DFT results

Crystal & Method & Remark & Result \\
\hline
Si$_{3}$N$_{4}$ (10-10) (P6$_{3}$/m) deposited on BaMg$_{2}$Sb$_{2}$ (10-11) (P-3m1) & r2SCAN+rVV10 & - & work of separation 1.65 J/m²; shortest distance across 2.03 Å; interface dipole 1.33 eV \\
Co$_{2}$MnAl (100) (Fm-3m) deposited on Ni (100) (Fm-3m) & r2SCAN+rVV10 & - & work of separation 4.33 J/m²; shortest distance across 2.32 Å; contact potential -0.73 eV \\
TeO$_{3}$ (11-20) (R-3c) deposited on Rb$_{2}$TeCl$_{6}$ (110) (Fm-3m) & r2SCAN+rVV10 & - & work of separation 0.67 J/m²; shortest distance across 2.38 Å; interface dipole 2.69 eV \\
HfN (100) (Fm-3m) deposited on NdCd (110) (Pm-3m) & r2SCAN+rVV10 & - & work of separation 2.05 J/m²; shortest distance across 2.66 Å; contact potential -1.32 eV \\
TiN (001)–Li$_{2}$SiO$_{3}$ (100) interface & r2SCAN+rVV10 & this method failed a lab check: a work of adhesion's change between two substrates & work of separation 0.58 J/m²; work of adhesion (at most twice the metal's surface energy) 0.58 J/m²; contact angle 132 degrees \\
AgAlO$_{2}$ (10-10) (P6$_{3}$/mmc) deposited on Ga$_{2}$AsP (100) (P-4m2) [zincblende (110)] & r2SCAN+rVV10 & - & work of separation 0.70 J/m²; shortest distance across 2.01 Å; interface dipole -0.76 eV \\
TiC (100) (Fm-3m) deposited on AgInS$_{2}$ (101) (I-42d) & r2SCAN+rVV10 & this method failed a lab check: work of separation & work of separation 0.90 J/m² \\
PdSe$_{2}$ (001) (Pbca) deposited on GaSb (110) (F-43m) & r2SCAN+rVV10 & - & work of separation 0.28 J/m²; shortest distance across 2.67 Å; interface dipole 0.37 eV \\
V$_{3}$S (101) (I-42m) deposited on WP$_{2}$ (010) (Cmc2$_{1}$) & r2SCAN+rVV10 & - & work of separation 3.06 J/m²; shortest distance across 2.23 Å; contact potential -1.25 eV \\
Ag$_{2}$BaSnS$_{4}$ (001) (I222) deposited on BAs (110) (F-43m) & r2SCAN+rVV10 & - & work of separation 0.80 J/m²; shortest distance across 1.89 Å; interface dipole -0.42 eV \\
Y$_{2}$SiO$_{5}$ (10-1) (C2/c) deposited on ScVO$_{4}$ (100) (I4$_{1}$/amd) & r2SCAN+rVV10 & - & work of separation 1.33 J/m²; shortest distance across 2.16 Å; interface dipole -1.31 eV \\
Ni (001)–MoN (10−11) interface & r2SCAN+rVV10 & - & work of separation 3.82 J/m²; work of adhesion (at most twice the metal's surface energy) 3.82 J/m²; contact angle 72 degrees; spacing 1.64 Å \\